DFT results

We ran PET-OMat-S (machine-learned potential) on trigonal HfTa2C2Si [P3m1, no. 156] and found that its bulk modulus is 206 GPa.
When hexagonal BaCaO2 [P-6m2, no. 187] is calculated with MACE-MPA-0 (machine-learned potential), the bulk modulus is 80 GPa.
We ran MACE-MPA-0 (machine-learned potential) on cubic titanium(III) nitride (TiN) [Fm-3m, no. 225] (in the HfN lattice) and found that its bulk modulus is 118 GPa. Experiment gives unstrained TiN (rock-salt, Fm-3m) a bulk modulus of 318 GPa.
When cubic TmNiP [F-43m, no. 216] is calculated with PET-OMat-S (machine-learned potential), the bulk modulus is 123 GPa.
When monoclinic BaMgTe4 [P2_1/c, no. 14] is calculated with PBEsol, the bulk modulus is 31 GPa.
When cubic Al3BN4 [P-43m, no. 215] is calculated with PBE+D4, the bulk modulus is 224 GPa.
When tetragonal BaSnO2S [P4/mmm, no. 123] is calculated with PBE, the bulk modulus is 87 GPa.
We ran MACE-MPA-0 (machine-learned potential) on CsCl-type MgPd and found that its bulk modulus is 87 GPa.
We ran WC on W [Im-3m] and found that its bulk modulus is 322 GPa. Measurements on it find a bulk modulus of 323 GPa (bcc).
We ran PBE on cubic ScAuSn [F-43m, no. 216] (in the LuAuSn lattice) and found that its bulk modulus is 63 GPa.
When soda niter (NaNO3) is calculated with PBEsol, the bulk modulus is 29 GPa. Experiment gives it a bulk modulus of 26.2 GPa.
When monoclinic FePtNi2 [P2/m, no. 10] is calculated with SevenNet-0 (machine-learned potential), the bulk modulus is 173 GPa.
We ran MACE-MPA-0 (machine-learned potential) on orthorhombic Fe7Co [Immm, no. 71] and found that its bulk modulus is 217 GPa.
We ran LDA on orthorhombic In4PSb3 [Pmm2, no. 25] and found that its bulk modulus is 51 GPa.
We ran r2SCAN on Li2CdSiSe4 [I-4] and found that its bulk modulus is 36 GPa.
We ran PET-OMat-S (machine-learned potential) on orthorhombic SnSiO4 [C222_1, no. 20] and found that its bulk modulus is 13 GPa.